Computed values

We ran DFT-r2SCAN on CsCl-type CoAl and found that its volume per atom is 11.3 A^3/atom.
When GeSb2Se4 [#119] (at 3 GPa) is calculated with PET-OMAD-S (machine-learned potential), the volume per atom is 24.1 A^3/atom.